DFT results

[hybrid DFT (HSE06)] monoclinic Mo10Si5P in C2, #5, v_{Si}^× center (next to 8 Mo and 2 P), 32-atom cell: DOS near EF (about ±0.4 eV) = 0.497 states/eV per atom
[DFT (LDA)] hexagonal KAg2 in P6_3/mmc, #194: DOS near EF (about ±0.4 eV) = 0.265 states/eV per atom
[r2SCAN+SOC] Ag5Al7 in Pm: DOS near EF (about ±0.4 eV) = 0.277 states/eV per atom
[mBEEF] tetragonal CaZn4Al2 in I4/mmm, #139, Tl_{Al} center, 1 in 8: DOS near EF (about ±0.4 eV) = 0.362 states/eV per atom
[DFT-PBEsol] triclinic Mn2TiSe4 in P1, #1, I_{Se} center (next to 3 Mn and 1 Ti), 1 in 20: DOS near EF (about ±0.4 eV) = 0.640 states/eV per atom, spin polarisation of the electronic states near the Fermi level = -16.93 %, total spin moment per cell = 31.72 Bohr magnetons, maximum spin magnetic moment on a single atom = 3.656 Bohr magnetons
[hybrid DFT (HSE06)] rhombohedral Y3Au2Al7 in R-3m, #166, Li_{Au} center, 25% Li: DOS near EF (about ±0.4 eV) = 0.295 states/eV per atom
[hybrid DFT (HSE06)] cubic W3Mo5 in Im-3m, #229, v_{Mo}^× center (next to 8 Mo), 32-atom cell: DOS near EF (about ±0.4 eV) = 0.441 states/eV per atom
[TM] tetragonal Mg2InBi in P4/mmm, #123, Pb_{Bi} center, 1 in 8: DOS near EF (about ±0.4 eV) = 0.406 states/eV per atom
[rev-vdW-DF2] YAlI in C2/m: DOS near EF (about ±0.4 eV) = 0.351 states/eV per atom
[PBEsol+SOC] trigonal ScCoP in P31m, #157: DOS near EF (about ±0.4 eV) = 0.648 states/eV per atom, maximum absolute local orbital moment = 0.027 Bohr magnetons
[hybrid DFT (HSE06)] tetragonal In4BiTe3 in I4/mmm, #139, Te_{Bi}^× center, 32-atom cell: DOS near EF (about ±0.4 eV) = 0.341 states/eV per atom
[DFT (LDA)] tetragonal Ba2GeBi5 in I4mm, #107: DOS near EF (about ±0.4 eV) = 0.502 states/eV per atom
[rVV10] NbS3-I in P-1, #2, W_{Nb} center (site 2 of 2), 1 in 8: DOS near EF (about ±0.4 eV) = 0.208 states/eV per atom
[DFT (r2SCAN)] tetragonal Mg2Sc2Au2AgZn in P-4m2, #115, Zn_{Ag}^× center, 32-atom cell: DOS near EF (about ±0.4 eV) = 0.484 states/eV per atom
[DFT (r2SCAN)] TiTa3NbC5 in Cm, neutral Ta vacancy (site 3 of 3), 30-atom cell: DOS near EF (about ±0.4 eV) = 0.251 states/eV per atom
[SOGGA11] W in Im-3m, Pt substituting for W, 1 in 32: DOS near EF (about ±0.4 eV) = 0.536 states/eV per atom
[DFT-PBEsol] triclinic Pt5Cu4 in P1, #1, Zn_{Cu} center (site 1 of 4), 1 in 16: DOS near EF (about ±0.4 eV) = 0.779 states/eV per atom
[hybrid DFT (HSE06)] pyrite-type RuO2, Lu_{Ru} center, 1 in 8: DOS near EF (about ±0.4 eV) = 0.279 states/eV per atom
[hybrid DFT (HSE06)] orthorhombic MgScPt4Si2 in Amm2, #38, v_{Si}^× center (6-fold site), 24-atom cell: DOS near EF (about ±0.4 eV) = 0.307 states/eV per atom
[GAM] cubic ScNbRuRh in F-43m, #216: DOS near EF (about ±0.4 eV) = 0.850 states/eV per atom
[DFT-PBEsol] tetragonal FeIr6Pt in P4/mmm, #123, v_{Ir}^× center (next to 8 Ir and 4 Pt), 32-atom cell: DOS near EF (about ±0.4 eV) = 1.147 states/eV per atom, spin polarisation of the electronic states near the Fermi level = 10.78 %, total spin moment per cell = 8.304 Bohr magnetons, maximum spin magnetic moment on a single atom = 2.256 Bohr magnetons
[r2SCAN+SOC] tetragonal Zr3TiRh4 in P4/mmm, #123, Hf_{Zr} center (12-fold site), 1 in 12: DOS near EF (about ±0.4 eV) = 0.945 states/eV per atom
[DFT (LDA)] hexagonal SrNiCuSi in P-6m2, #187, O_{i}^× center, 32-atom cell: DOS near EF (about ±0.4 eV) = 0.453 states/eV per atom
[DFT (r2SCAN)] tetragonal Ba2Ag3Al4Sn in P-4m2, #115, Ag_{Al}^× center (site 2 of 3), 30-atom cell: DOS near EF (about ±0.4 eV) = 0.502 states/eV per atom